With r²SCAN+rVV10, we obtain for the F_Se defect in As2Se3 (space group C2/m) (4i Wyckoff site, 3 As neighbours, mean distance 2.64 Å) a shortest F–As separation, defect charge +1 of 1.81 angstrom, an off-center displacement of F (charge state +1) of 0.85 angstrom, a shortest F–As separation, defect charge -1 of 1.83 angstrom and an off-center displacement of F (charge state -1) of 1.03 angstrom.